First-principles data

1. a-SiO2 (4.1 OH/nm²), band of the Si-O stretch of OH bonded to Si (mixed with the bend of OH bonded to Si; motion of the slab's own bonds; the higher in wavenumber of 2 such; one mode per cell) at the reacting site before the step O-SiHCl2* + H2O → O-SiHCl(OH)* + HCl (earlier: SiHCl3 binds at O-H and loses Cl as HCl), 1.5 nm² cell: PBEsol (remark: not checked against measurements; one small patch, and a learned potential made the glass) integrated IR absorption intensity per cell, polarised along the surface normal 2.1 km/mol
2. low-density amorphous InGaZnO4 (4.75 g/cm³), O atom (neighbours Ga at 1.80 Å (which has 4 O), Ga at 1.86 Å (4 O), Ga at 2.27 Å (4 O); 2.59 Å from the defect) at an O vacancy (charge 0; the missing O was bonded to 2 In and 1 Ga; nearest metals Ga at 1.4 Å, In at 2.0 Å, In at 2.0 Å, Ga at 3.1 Å and Zn at 3.1 Å), 1 eV broadening, energy scale calibrated to ZnO's measured peak: r²SCAN with a full core hole (remark: not checked against measurements; a learned potential made the glass) O K-edge XANES peak height (absolute cross section, peak 1 of 2) 0.93 Mb, cross section at the 2nd of 2 maxima in the O K-edge NEXAFS 0.92 Mb
3. rs-GaN with 8.33 cation% Li and 8.33 cation% P, stress-free, one quasi-random Ga40Li4P4N48 cell: LDA (remark: not checked against measurements) a-axis lattice parameter 4.201 Å
4. C (Fd-3m), substitutional Se (Se_{C}), net spin 0 μB at charge +2 and 1 μB at charge +1: DD-r²SCAN (remark: such values missed their lab check) classical (Franck-Condon) emission energy for radiative electron capture at charge +2 2.03 eV, vertical photoionisation energy for electron release from charge state +1 3.24 eV, vertical luminescence energy for valence-band hole capture, initial defect charge +1 2.35 eV, Franck-Condon photoionization energy for hole release from charge +2 3.56 eV
5. Ru(0001) with one fcc-bound H atom per top-layer Ru atom, C atom (in a molecule with no bond to the surface; bonded to 3 H and Si; one of 3 alike) of intact adsorbed trimethyl(pyrrolidino)silane, coverage 0.99 per nm²: r²SCAN ΔSCF on r²SCAN+rVV10 geometries (remark: its lab check passed, but had no case like this; the hole is probably overscreened in this small cell) EB(C 1s) (EF = 0, calibrated to one experimental line) 283.75 eV
6. hydroxylated m-HfO2(-111) (2.3 terminal OH nm⁻², 2.3 bridging OH nm⁻²), reaction O-H* + Mn(iPr-amd)2 → O-Mn(iPr-amd)* + HiPr-amd (first ligand exchange; iPr-amd = N,N'-diisopropylacetamidinato), 1.31 nm² cell: transition-state theory on ωB97M-V//r²SCAN+rVV10 (remark: r2SCAN+rVV10 missed its lab check on barriers; a barrierless path may exist; crowded by its periodic images; the products lie above the transition state) log₁₀ of the first-order rate constant for reaction from the adsorbed state, in s⁻¹, at 100 °C 5.2, log₁₀ of the first-order rate constant for reaction from the adsorbed state, in s⁻¹, at 200 °C 6.8, log₁₀ of the first-order rate constant for reaction from the adsorbed state, in s⁻¹, at 300 °C 7.8, log₁₀ of the first-order rate constant for reaction from the adsorbed state, in s⁻¹, at 400 °C 8.6
7. hexagonal GaN, Pt interstitial defect (Pt_{i}), charge +4, atom: N with 3 Ga at 1.95 to 2.00 Å and 1 Pt at 2.08 Å, 2.1 Å from the defect: r²SCAN ΔSCF (remark: such values missed their lab check) ΔBE(N 1s) vs. defect-free bulk 1.72 eV, initial-state contribution to the N 1s core-level shift relative to the perfect crystal 2.13 eV, core-hole screening component of the nitrogen 1s XPS chemical shift vs. the defect-free crystal -0.41 eV
8. alpha-Al2O3, C dopant on an O site paired with a Cu interstitial defect (C_{O}–Cu_{i}), charge 0, spin 1/2, about C1 symmetry, nucleus: O with 4 Al at 1.85 to 2.10 Å and 1 Cu at 2.10 Å, 2.1 Å from the atom with the most spin: HSE06 smallest-magnitude principal value of the ¹⁷O hyperfine tensor -15.3 MHz, principal component of A(¹⁷O) with the second-largest magnitude -15.5 MHz, ¹⁷O principal hyperfine coupling constant (largest in magnitude) -33.1 MHz, core contribution to the ¹⁷O Fermi contact term 4.30 MHz
9. reaction MoCp(CO)2(NO)* → Mo(cyclo[CCHCHCHCH])(CO)2(NO)* + H* on Mo(110) precovered with 6.8 O per nm², 1.75 nm² cell: RPBE//rev-vdW-DF2 (remark: the barrier may be too high, as the path starts above the reactants' lowest state) TS energy vs. gas-phase reactant -0.77 eV, difference in gas-referenced transition-state energy between the covered and clean surfaces (covered − clean) 0.43 eV
10. bond-breaking step N2H4* → NH2NH* + H* on chlorine-precovered iridium (111), 7.8 Cl nm⁻², 1.03 nm² cell: harmonic transition-state theory on RPBE//rev-vdW-DF2 (remark: the layer rearranges into a higher form than its reference, and a lower one may exist; the barrier may be too high, as the path starts above the reactants' lowest state; the search may have missed a lower arrangement of the layer) log10 of the forward rate constant in s⁻¹ at 200 °C -3.3, log10 of the forward rate constant in s⁻¹ at 300 °C -0.4, log10 of the forward rate constant in s⁻¹ at 400 °C 1.7
11. a bilayer of WSiGeN4 (N-Si-N-W-N-Ge-N from the bottom) on WSiGeN4 (N-Ge-N-W-N-Si-N from the bottom) in AbBcBbA AcCbCcA stacking, sites lettered from the bottom, anions in capitals: optB86b-vdW (remark: not checked against measurements) relative energy with respect to AbBcBbA BaAcAaB stacking 87.81 meV per unit cell, perpendicular distance between facing atomic planes of neighbouring layers 3.476 Å
12. Fe-doped Σ3 (111)[1-10] symmetric tilt grain boundary of fcc Cu, substituting for Cu on the boundary plane, one solute atom per 0.66 nm²: r2SCAN (remark: this method missed its lab check) impurity segregation energy with respect to the substitutional position in bulk Cu (negative = attractive) 0.04 eV
13. m-ZrO2, N interstitial defect (N_{i}), net spin 0 μB at charge -1 and 1 μB at charge -2: HISS (remark: a lower electronic state was found; one charge is never the lowest (negative U); one vibration describes it poorly; the carrier changes its orbital on the way; the host also self-traps holes; from an extrapolated curve; such barriers missed their lab check, and real ones can be far lower) Marcus barrier for hole capture in charge state -2 0.18 eV
14. V_O complex with 2 N replacing 2 neighboring O, near the a-HfO2/a-In2O3 interface, 2.4 Å into the amorphous In2O3 from interface 1: r2SCAN (remark: one site in one model; one charge is only metastable; the defect moves or rebonds away from this site; a nearby site is lower; a lower state of another sort isn't counted; an unsure charge correction; the same calculation in HSE06 missed its lab check) (+5/+4) charge transition level above the VBM of amorphous In2O3 4.18 eV
15. alpha-quartz GeO2, P dopant on a Ge site paired with an Y dopant on a Ge site (P_{Ge}–Y_{Ge}), charge 0, C1 symmetry, local vibrational mode: the 2nd highest of 9, mainly a stretch of O-P: r2SCAN fractional contribution to the kinetic energy of the mode from one oxygen atom located 1.54 Å from the defect phosphorus 0.66, KE(defect P)/KE(mode) 0.21, fractional contribution to the kinetic energy of the mode from one oxygen atom located 1.49 Å from the defect phosphorus 0.05, angle of the mode eigenvector to the crystallographic c axis at the defect's phosphorus atom 75 °
16. amorphous In-Zn oxide (In:Zn = 1:2), O atom (bonded to 1 In and 4 Zn at 1.97 to 2.43 Å), defect-free, quenched sample 7: r2SCAN (remark: such values missed their lab check; a learned potential made the glass) ¹⁷O quadrupole coupling C_Q (eQV_zz/h) 2.56 MHz, electric-field-gradient (EFG) asymmetry η 0.46
17. 4H-SiC (P63mc), Nb dopant on a Si site (Nb_{Si}), in its lowest form at each charge: HSE06 (remark: not checked against measurements) change in defect formation energy at -1.5% volumetric strain under hydrostatic deformation, charge state 0 185 meV, change in defect formation energy at +1.5% volumetric strain under hydrostatic deformation, charge state 0 -180 meV, strain-induced shift in formation energy under -2% in-plane biaxial strain on (001), charge state q = 0 557 meV, strain-induced shift in formation energy under +2% in-plane biaxial strain on (001), charge state q = 0 -562 meV, formation energy at -1% strain under [100] uniaxial stress relative to the unstrained crystal, charge state 0, energetically most favourable orientation 85 meV, formation energy at +1% strain under [100] uniaxial stress relative to the unstrained crystal, charge state 0, energetically most favourable orientation -133 meV
18. a-In–Ga–Zn–O with cation ratio In:Ga:Zn = 2:1:2, O atom (bonded to 3 In and 1 Zn; 3.60 Å from the defect) at two interstitial H from a split H2 (charge 0; as one H on metal and a hydroxyl; the metals nearest to either H are Zn at 1.6 Å, In at 2.7 Å, In at 2.8 Å, Zn at 2.8 Å and In at 3.1 Å): r2SCAN (remark: not checked against measurements; a learned potential made the glass; with the core hole its sign may differ) initial-state O 1s core-level binding energy shift relative to the O average in the defect-free film 0.23 eV, initial-state ΔBE(O 1s) vs. the same atom without the defect 0.48 eV
19. amorphous ternary oxide containing indium and gallium in a mole ratio of 3 to 1, O atom (bonded to 2 In and 1 Ga; 3.07 Å from the defect) at interstitial H (charge -1; as H on metal; nearest metals In at 1.9 Å, In at 2.0 Å, Ga at 2.7 Å, In at 3.2 Å and In at 3.2 Å): r2SCAN (remark: such values missed their lab check; a learned potential made the glass; usually not the lowest form at this charge; includes a lasting rearrangement of the glass) ¹⁷O quadrupole coupling C_Q (eQV_zz/h) 5.86 MHz, electric-field-gradient (EFG) asymmetry η 0.56
20. amorphous ternary oxide containing indium and gallium in a mole ratio of 2 to 1, O atom (bonded to 1 In and 1 Ga; to 2 In and 1 Ga without the defect; 1.51 Å from the defect) at interstitial H (charge +1; as a hydroxyl; nearest metals In at 2.3 Å, Ga at 2.4 Å, Ga at 2.7 Å, In at 3.0 Å and In at 3.2 Å): LAK on r²SCAN geometries (remark: such values missed their lab check; a learned potential made the glass) ¹⁷O quadrupole coupling C_Q (eQV_zz/h) -5.53 MHz
21. Ti-substituted Pca2₁ ZrO2, 12.5% of cation sites, (001) film at 0% biaxial strain, one quasi-random Zr28Ti4O64 cell, lowest unconstrained path found for polarization reversal in 32 formula units: r²SCAN+rVV10 saddle-point volume per cation site 33.52 Å3, computed band-gap energy (at the transition state) 3.63 eV
22. β-Si3N4(0001) with 6.0 NH2 and 6.0 NH per nm², C atom (in a molecule with no bond to the surface; bonded to 2 H and 2 C; one of 2 alike) of intact adsorbed Ru(EtCp)2, coverage 0.67 per nm²: PBEsol ΔSCF on r²SCAN+rVV10 geometries (remark: its lab check passed, but had no case like this) C 1s BE (vs. E_vac of the adsorbate-free surface, one-point calibration to experiment) 289.40 eV
23. near-interface O vacancy in a-SiO2/β-Ga2O3(010), 5.8 Å into the amorphous SiO2 from interface 1, at a site bonded to 2 Si: HSE06 (remark: one site in one model; a metastable level; this method missed its lab check; includes rebonding) ΔQ (+1/0) 9.8 amu^½ Å
24. zinc blende BP (F-43m), Ti interstitial defect (Ti_{i}), charge +1, 3 unpaired electrons, no free-carrier scattering, 1e20 defects/cm³: PBEsol (partly with r²SCAN force constants) + T-matrix and Boltzmann transport (remark: the same calculation in r2SCAN missed its lab check on dopants that give free carriers; leaves out scattering by the defect's spin or reorientation) lattice thermal conductivity at room temperature with defect scattering from force-constant changes only (defect mass neglected) 261 W/(m·K)